single Cr adatom on clean TiN(100) | r2SCAN+rVV10 (remark: the program warned about an electronic state) | distance to the nearest N atom (at its lowest site): 1.94 Å | height above the clean surface's outermost atom (at its lowest site): 1.92 Å | Bader charge (at its lowest site): 0.14 e | magnitude of its Hirshfeld spin moment (at its lowest site): 4.13 μB
a single Ru adatom on Co(0001) with a quarter monolayer of N | RPBE (remark: the added element's arrangement is assumed) | distance to the nearest N atom (at its lowest site): 1.91 Å | height above the clean surface's outermost atom (at its lowest site): 0.92 Å | Bader charge (at its lowest site): 0.58 e | magnitude of its Hirshfeld spin moment (at its lowest site): 0.80 μB
a single Si adatom on bare β-Mo2N(001) | rev-vdW-DF2 | distance to the nearest N atom (at the easiest hop's saddle): 2.30 Å | height above the clean surface's outermost atom (at the easiest hop's saddle): 1.59 Å | Bader charge (at the easiest hop's saddle): 0.06 e | magnitude of its Hirshfeld spin moment (at the easiest hop's saddle): 0.00 μB
single Al adatom on clean GaN(10-10) | r2SCAN+rVV10 | distance to the nearest N atom (at its lowest site): 1.90 Å | height above the clean surface's outermost atom (at its lowest site): 1.66 Å | Bader charge (at its lowest site): 0.93 e | magnitude of its Hirshfeld spin moment (at its lowest site): 0.55 μB
single Au adatom on clean AlN(10-10) | r2SCAN+rVV10 | distance to the nearest N atom (at its lowest site): 2.21 Å | height above the clean surface's outermost atom (at its lowest site): 1.74 Å | Bader charge (at its lowest site): -0.37 e | magnitude of its Hirshfeld spin moment (at its lowest site): 0.59 μB
single W adatom on monolayer h-BN | r2SCAN+rVV10 | distance to the nearest N atom (at its lowest site): 2.72 Å | height above the clean surface's outermost atom (at its lowest site): 2.74 Å | Bader charge (at its lowest site): 0.08 e | magnitude of its Hirshfeld spin moment (at its lowest site): 5.56 μB
a single Rh adatom on bare tetragonal W2N(001), of the β-Mo2N type | rev-vdW-DF2 (remark: the surface is metastable, as it has a lower form) | distance to the nearest N atom (at the easiest hop's saddle): 1.98 Å | height above the clean surface's outermost atom (at the easiest hop's saddle): 1.51 Å | Bader charge (at the easiest hop's saddle): -0.30 e | magnitude of its Hirshfeld spin moment (at the easiest hop's saddle): 0.00 μB
a single H adatom on bare β-Si3N4(0001) | r2SCAN+rVV10 (remark: the surface is metastable, as it has a lower form) | distance to the nearest N atom (at the easiest hop's saddle): 1.52 Å | height above the clean surface's outermost atom (at the easiest hop's saddle): 0.58 Å | Bader charge (at the easiest hop's saddle): -0.18 e | magnitude of its Hirshfeld spin moment (at the easiest hop's saddle): 0.10 μB